## Mo3WO8 in P-6m2, under uniaxial strain of -2% in the [1-100] direction
LDA results
average electron effective mass: 0.64 m_e

## MnCdCl4, two-dimensional crystal, uniaxial strain ε_yy = +1%, y in-plane and ⊥ shortest lattice vector
GGA-PBEsol results
remark: doubtful
average electron effective mass: 0.97 m_e

## Cd4CaSrP4 in C2/m
r²SCAN results
average electron effective mass: 0.13 m_e

## Bi2S3 (bismuth trisulfide), two-dimensional crystal
r2SCAN+D3(BJ) results
average electron effective mass: 0.30 m_e